Computed values

crystal, symmetry, system, functional, remark, result
orthorhombic YLu2TaO7, Cmcm, with the lattice vectors of LaLu2TaO7, PBEsol, -, hole mass (harmonic mean over directions) 1.561 m_e
orthorhombic Nb2MoO8, Cmm2, -, PBEsol, -, hole mass (harmonic mean over directions) 2.283 m_e
orthorhombic MgHgTe2, Aem2, -, r2SCAN, -, hole mass (harmonic mean over directions) 0.259 m_e; energy relative to the I-42d order -1.269 meV/atom
calcite-type InBO3, -, -1% strain applied along the [1-100] axis, r2SCAN, doubtful, hole mass (harmonic mean over directions) 1.505 m_e
monoclinic Ca4Bi4O8IBr3, Cm, "(010) biaxial strain, ε = -1.5%", PBEsol, -, "hole mass (harmonic mean over directions) 1.612 m_e; energy relative to the unstrained cell 3.141 meV/atom; mean in-plane stress, positive in tension -1.534 GPa"
monoclinic LaLuO3, P2/c, -, HISS, doubtful, hole mass (harmonic mean over directions) 1.183 m_e
orthorhombic GeH3Cl, Cmc21, -, rev-vdW-DF2, doubtful, hole mass (harmonic mean over directions) 1.408 m_e
monoclinic HfAsO4F, C2/m, -, r2SCAN, doubtful, hole mass (harmonic mean over directions) 4.032 m_e
orthorhombic TlInF2, Amm2, -, optB88-vdW, -, hole mass (harmonic mean over directions) 0.800 m_e
tetragonal Cs2Rb2Mg4Sb3As, I4mm, with the lattice vectors of Cs2K2Mg4Sb3As, PBEsol, -, hole mass (harmonic mean over directions) 0.495 m_e; shear modulus (Hill average) 13.47 GPa; Young's modulus (Hill average) 33.82 GPa; elastic constant C11 54.88 GPa; elastic constant C12 7.35 GPa
RbTaF6, Cmme, at 2.5 GPa, optB88-vdW, doubtful, hole mass (harmonic mean over directions) 3.899 m_e
cubic Ba2SrMoO6, Fm-3m, -, HSE12s, doubtful, hole mass (harmonic mean over directions) 1.984 m_e